{"formula": "Co3Ni", "sg": "P6_3/mmc", "case": "at 8 GPa", "xc": "optB86b-vdW+SOC", "remark": "doubtful: it includes the strain energy of another functional's geometry", "enthalpy difference with respect to the P-6m2 structure [meV per atom]": -19.74}